1. GaSb in F-43m, Si on Ga's site at the Sb core of the 90° Shockley partial, Burgers vector 1/6⟨112⟩, line along ⟨110⟩, glide plane (111), core structure: glide set, with the double-period reconstruction, one defect per 17.3 Å of line: r2SCAN (remark: this method missed its lab check in Si; the core shifts or is rebuilt, so it depends on the defects' spacing; includes the potential of a charged line, which depends on the cell) binding energy to the dislocation (positive if they attract, Fermi level 0.07 eV above the valence band) 0.15 eV, binding energy to the dislocation (positive if they attract, Fermi level 0.35 eV above the valence band) 1.16 eV
2. amorphous In-Ga oxide (In:Ga = 2:1), In atom (bonded to 6 O; 3.38 Å from the defect) (the higher in shift of 2 such) at an O vacancy (charge 0; the missing O was bonded to 2 In and 1 Ga; nearest metals In at 1.7 Å, Ga at 1.9 Å, In at 2.4 Å, In at 3.4 Å and In at 3.4 Å): r2SCAN (remark: not checked against measurements; a learned potential made the glass; it may ionize in a larger cell; with the core hole its sign may differ) initial-state In 1s binding-energy shift (relative to its element's mean in the defect-free film) -0.21 eV, initial-state In 1s binding-energy shift (relative to the same atom without the defect) 0.07 eV
3. N1 Nb1 in P-6m2, vacancy-mediated migration of Rh, substituting for Nb, as a complex with a vacant Nb site: optB86b-vdW on r²SCAN geometries (remark: not checked against measurements; activation energies built on it missed their lab check) migration barrier (within the (001) plane) 2.99 eV, upper bound on the migration barrier (in all three dimensions) 3.65 eV, top of the highest hop in which the guest moves (above the lowest guest-vacancy pair) 2.75 eV
4. aqueous cleavage of the Si-O bond of Si(CH3)(OH)2-OH (a cluster model of a low-k organosilicate) by OH⁻, microsolvated by 3 extra waters, 1 mol/L etchant, associative route: DLPNO-CCSD(T)/CBS//B3LYP-D4 plus ωB97M-V/SMD solvation (remark: this method missed its lab check; the change with temperature is unreliable) log10 of the Eyring rate per bond in s⁻¹ (80 °C, 1 mol/L of etchant) 3.5
5. F-terminated α-Al2O3(0001) (15.3 F/nm²), ligand transfer F* + SiCl4 → Cl* + SiFCl3, which hands Cl to a top Al atom (originally bonded to 3 O and 3 F; already with 2 Cl in place of as many F), simulation cell with a 1.37 nm² cross-section parallel to the surface: transition-state theory on HSE06-D3(BJ)//r²SCAN+rVV10 (remark: r2SCAN+rVV10 missed its lab check on barriers; a higher saddle may lie on the way; a lower path may exist; a surface atom is also pulled from its site) log10 of the rate of crossing the barrier in s⁻¹ (from the gas at 1 Torr, per free site, 150 °C) -26.0, log10 of the rate of crossing the barrier in s⁻¹ (from the gas at 1 Torr, per free site, 250 °C) -20.4, log10 of the rate of crossing the barrier in s⁻¹ (from the gas at 1 Torr, per free site, 350 °C) -16.6, log10 of the rate constant of crossing the barrier in s⁻¹ (from the adsorbed state, 150 °C) -20.2, log10 of the rate constant of crossing the barrier in s⁻¹ (from the adsorbed state, 250 °C) -13.7, log10 of the rate constant of crossing the barrier in s⁻¹ (from the adsorbed state, 350 °C) -9.3
6. TiSi2O6 in the amorphous state, one CO molecule: PBE0-D3(BJ) on r²SCAN+rVV10 geometries (remark: not checked against measurements; a learned potential made the glass; in some cells counted from a lower form of the glass) barrier to diffusion (highest point of the easiest path through the glass, relative to the lowest site, median over 5 cells) 1.41 eV
7. LiTaO3 in R3c, (10-11) surface, LiNbO3-type structure, 16.9 Å slab, with a stepped cut in a cell of 5.47 × 9.09 Å at 86°, on one of the slab's two faces, for the O atom 0.46 Å below the outermost atom: r2SCAN (remark: may depend on the slab's thickness; the slab may have begun to change phase, so it may depend on the thickness) Bader charge -1.15 e, shortest O-Ta distance 1.78 Å
8. gaseous InCl2(NMe3), name: dichloro(trimethylamine)indium: binary-encounter-Bethe (BEB) theory on G0W0 levels//ωB97X-D3(BJ) (remark: this method missed its lab check) peak total electron-impact ionization cross section 22.6 Å²
9. O2 on NH2-functionalized α-cristobalite SiO2(101) (4.9 NH2 per nm²), molecular adsorption, coverage 0.61 nm⁻²: ωB97M-V//r²SCAN+rVV10 (remark: not checked against measurements; the surface is metastable, as it has a lower form) adsorption energy (negative if bound) -0.15 eV
10. β-Ga2O3, C on the O site complexed with Fe on the Ga site, charge +3, spin 2, on the Ga site with 6 O at a mean 2.00 Å and the O site with 3 Ga at a mean 1.87 Å, about Cs symmetry, nucleus: Ga with 5 O at 1.88 to 2.03 Å, 3.52 Å from the atom with the most spin, mean of 2 alike: DD-PBE0 on HSE06 geometries (remark: the isotropic part lacks core polarization) isotropic ⁶⁹Ga hyperfine coupling a 7.33 MHz, axial ⁶⁹Ga hyperfine coupling b (A∥ = a + 2b) 0.67 MHz
11. three-coordinate Sb bonded to three Ge atoms in place of a dangling-bond Ge near the GeO2/Ge(001) boundary, in the germanium, 1.4 Å away from interface 2: HSE06 (remark: one site in one model) net spin moment (charge state -2) 0.00 μB, length of the Sb atom's shortest bond, to Ge (charge state -2) 2.657 Å, intrinsic atomic orbital (IAO) charge of the Sb atom (charge state -2) 0.26 e
12. one Mo adatom at the A step of Ag(111), the step with a square microfacet: r²SCAN+rVV10 (remark: the adatom is metastable, as it's lower once it enters or rearranges the surface) distance to the nearest Ag atom (at the step's foot) 2.84 Å, Bader charge (at the step's foot) 0.45 e, magnitude of its Hirshfeld spin moment (at the step's foot) 4.23 μB